Computed values

According to DFT-HSE06, a pair made of a substitutional Ga impurity and a substitutional Au impurity (GaSi–AuSi) in diamond cubic Si (charge 0, spin 1, about C3v symmetry, nucleus: Si with 4 Si at 2.36 to 2.37 Å, 5.82 Å from the atom with the most spin, mean of 3 alike) (remark: the ground state is unsure; the isotropic part lacks core polarization) has a ²⁹Si isotropic hf coupling (Axx + Ayy + Azz)/3 of -5.74 MHz and an anisotropic ²⁹Si hyperfine constant b (A∥ = a + 2b) of -1.44 MHz. At the DFT-HSE06 level, a pair made of a vanadium-on-Si substitution and a C-on-Si antisite defect in 4H-SiC (4H polytype, charge 0, spin 1/2, on the quasi-cubic site of Si and the quasi-cubic site of Si, about C1 symmetry, nucleus: Si with 4 C at 1.87 to 1.89 Å, 3.06 Å from the atom with the most spin) (remark: the isotropic part lacks core polarization) shows a ²⁹Si isotropic hf coupling (Axx + Ayy + Azz)/3 of -35.8 MHz and an anisotropic ²⁹Si hyperfine constant b (A∥ = a + 2b) of -2.15 MHz.